Simulation summary

## actinium bismuth scandium oxide AcBi12Sc11O36 (P1)
r2SCAN meta-GGA results
E_form: -2.53 eV per atom

## potassium yttrium zirconium oxide KYZrO4 (Pbcm)
r2SCAN meta-GGA results
E_form: -3.33 eV per atom